| compound | symmetry | functional | electronic permittivity | refractive index | birefringence | reflectance below the gap | electronic polarisability [Å³ per formula unit] |
|---|---|---|---|---|---|---|---|
| K2B12H12 (potassium dodecahydrododecaborate) | No. 202 | HSE06 | 2.53 | 1.59 | 0.000 | 0.052 | 23.7 |
| YNb3(PO4)6 | No. 146 | HSE06 | 3.04 | 1.74 | 0.034 | 0.073 | 48.1 |